Calculated properties

HISS+SOC run on PdAu₆In (space group I4/mmm) finished: atomic volume = 17.3 A^3/atom
PET-OMat-S (machine-learned potential) run on Cd3Hg3S2Te4 (space group P3m1) finished: B_0 = 38 GPa
PBEsol+DMFT run on HfZr₂CoNi₂Al₃ (space group Amm2), under biaxial strain of -2% in the (001) plane finished: largest lasting magnetic moment of any d shell in the paramagnetic regime = 0.151 μB, maximum instantaneous local moment of a d shell = 1.353 μB, mass enhancement factor = 1.126
r2SCAN run on La4Co2ZnCd2 (space group Pm), -3% biaxial strain in the (001) plane finished: atomic volume = 24.2 A^3/atom